Q: What does r2SCAN give for RbLiMg3O4 (Cm, monoclinic)?
A: The enthalpy of formation is -2.44 eV/atom.

Q: What does LDA give for Al4Se3SCl4 (P3m1)?
A: The enthalpy of formation is -1.30 eV/atom.

Q: What does LDA give for YScInN3 (Imm2, orthorhombic) (remark: doubtful: it includes the strain energy of another functional's geometry)?
A: The enthalpy of formation is -1.41 eV/atom.

Q: What does PBEsol give for ordered Mo1.5W0.5IrCu (C222, orthorhombic)?
A: The electronic DOS in a window of about ±0.4 eV centered on the Fermi energy is 0.954 states/eV per atom, the polycrystalline shear modulus in the Voigt-Reuss-Hill approximation is 80.59 GPa, the Hill-averaged Young's modulus is 220.9 GPa, the ω_max(Γ) of the simulation cell is 230.9 1/cm, the W2IrCu–Mo2IrCu mixing energy (I4/mmm endmembers as reference) is -2.725 meV atom⁻¹ and the VRH Poisson's ratio is 0.370.

Q: What does EV93 give for B2PAs (I-42d) (-3% uniaxial strain along [110]) (remark: doubtful)?
A: The ε_∞ (isotropic average) is 9.406 and the polarization-averaged long-wavelength refractive index is 3.067.

Q: What does GFN1-xTB (tight binding) give for BeCu2Cl4 (I-42m, tetragonal)?
A: The volume per atom is 21.5 Å3/atom.

Q: What does LDA give for barium yttrium tantalate (C2/m, monoclinic) (remark: doubtful: it includes the strain energy of another functional's geometry)?
A: The enthalpy of formation is -3.54 eV/atom.

Q: What does HSE12+SOC give for Sr2TiAlO6 (Fm-3m, cubic) (at the lattice parameters of Sr2ZrAlO6)?
A: The electronic DOS in a window of about ±0.2 eV centered on the Fermi energy is 0.344 states/eV per atom.